Simulation summary

crystal; symmetry; case; method; remark; result; experimental value
BaGa2GeO6; R-3; R-3 order with 67% unlike pairs; HSE06; -; volume 13.8 Å³/atom; -
α-SeSn; -; +0.75% uniaxial strain along [001]; vdW-DF-C09; -; hole mass (harmonic mean over directions) 0.319 m_e; unstrained SeSn (orthorhombic, distorted NaCl, Pnma): hole mass = 0.15 m_e
Co5Ti3; Cmmm, No. 65; -; LDA; -; magnetic moment 0.00 μB/atom; -
CsCl-type OSr; -; at 10 GPa; PBEsol; doubtful; hole mass (harmonic mean over directions) 0.746 m_e; -
CoFeGa2Hf2Ir2; P-4m2, No. 115; -; PBEsol; -; "elastic constant C13 182.1 GPa; elastic constant C33 274.7 GPa; elastic constant C44 102.2 GPa; largest spin moment on one atom 0.961 μB; Poisson's ratio (Hill average) 0.342; longitudinal speed of sound in a polycrystal 4.677 km/s"; -
Hf2Ti2Cd2AlGa; Pmm2; on the lattice of Hf2Ti2In2AlGa; r2SCAN; -; "mean distance to the nearest neighbour 2.852 Å; mean distance from the Cd site to its 12 nearest neighbours 3.056 Å"; -
ZnSeO4; I41/a; -; vdW-DF2; doubtful: it includes the strain energy of another functional's geometry; formation energy -0.71 eV/atom; ZnSeO4 (phase not stated): formation enthalpy = -664.73 kJ/mol, or -1.1482 eV/atom (298.15 K, solution calorimetry)
Ca4Se3; R-3m; -; r2SCAN; -; "density of states within about 0.2 eV of the Fermi level 0.142 states/eV per atom; shear modulus (Hill average) 24.76 GPa; Young's modulus (Hill average) 61.66 GPa; elastic constant C11 76.20 GPa; elastic constant C12 23.57 GPa; elastic constant C13 21.14 GPa"; -
Ca3Ag2Ga; P4/mmm; +1% biaxial strain in the (100) plane; HISS; -; theoretical band gap 0.00 eV; -
InNTi2; P63/mmc, No. 194; -0.8% uniaxial strain along [1-100]; PBEsol; -; volume 14.0 Å³/atom; -
Bi2Si3O9; P63/m; -; r2SCAN; -; "lattice constant a 6.835 Å; lattice constant c 9.519 Å; density 5.572 g/cm³; mean distance to the nearest neighbour 1.696 Å; shortest distance from Bi to its first shell of neighbours 2.156 Å; longest distance from Bi to its first shell of neighbours 2.156 Å"; -
BBrClI; P21/m, No. 11; -; rev-vdW-DF2; -; volume 31.8 Å³/atom; -
Cr4HfZn3; P4/mmm, No. 123; on the lattice of HfCr4Al3; PBEsol; -; "transverse speed of sound in a polycrystal 2.827 km/s; elastic Debye temperature 384.7 K"; -
SSb3Y4; Pmm2, No. 25; +1.5% biaxial strain in the (100) plane; r2SCAN; -; "density of states within about 0.2 eV of the Fermi level 0.354 states/eV per atom; energy relative to the unstrained cell 5.143 meV/atom; mean in-plane stress, positive in tension 1.924 GPa"; -
Pd3Se4; C2/m; -; PET-MAD-S 1.6 (machine-learned potential); -; volume 19.8 Å³/atom; -
TiAlMo5; Fmm2; -; r2SCAN; -; volume 15.6 Å³/atom; -